DFT results

Ni3CuAl2 (space group P3m1) / LDA / E_f: -0.2 eV atom⁻¹
Hf2GaN (space group R-3m, rhombohedral) / LDA (remark: doubtful: it includes the strain energy of another functional's geometry) / E_f: -1.4 eV atom⁻¹
ZnSiCl6 (space group R-3, rhombohedral) / PBEsol / E_f: -1.0 eV atom⁻¹
SrZnSi2O6 (space group R-3) / PBEsol+D3 / E_f: -2.8 eV atom⁻¹
Sn4HgS5 (space group R-3m, rhombohedral) / vdW-DF (remark: doubtful: it includes the strain energy of another functional's geometry) / E_f: -0.5 eV atom⁻¹
Pt2Si3 (space group P63/mmc, hexagonal) / PET-OMat-S (machine-learned potential) / E_f: -0.5 eV atom⁻¹
La8Cu2Ag (space group C2/m, monoclinic) / PBEsol / E_f: -0.1 eV atom⁻¹
Pt3Ni4Ge4 (space group P3m1) / AM05 (remark: doubtful: it includes the strain energy of another functional's geometry) / E_f: -0.3 eV atom⁻¹
Ir3Ru4 (space group Imm2) / HSE06 (remark: doubtful: it includes the strain energy of another functional's geometry) / E_f: 0.0 eV atom⁻¹
InAl3N3Sb (space group P3m1) / r²SCAN+rVV10 / E_f: -1.1 eV atom⁻¹
TiCoNi2Ge2 (space group P4mm, tetragonal) / WC (remark: doubtful: it includes the strain energy of another functional's geometry) / E_f: -0.3 eV atom⁻¹
TiMoCo6 (space group P-6m2, hexagonal) / PBEsol / E_f: -0.2 eV atom⁻¹
KLaTi2O6 (space group Amm2, orthorhombic), relaxed from the Cm phase / PBEsol / E_f: -3.2 eV atom⁻¹
Hf2TiSe3Te3 (space group Cm, monoclinic) / r²SCAN+rVV10 / E_f: -1.2 eV atom⁻¹
cubic germanium telluride (space group Fm-3m, cubic) / r2SCAN / E_f: 0.0 eV atom⁻¹ [measured: GeTe (R3m): formation enthalpy -7.8 kcal/mol (298 K)]
AuIn2 (space group I4/mcm, tetragonal) / LDA (remark: doubtful: it includes the strain energy of another functional's geometry) / E_f: -0.2 eV atom⁻¹ [measured: AuIn2 (Fm-3m): formation enthalpy -18 kcal/mol (298.15 K)]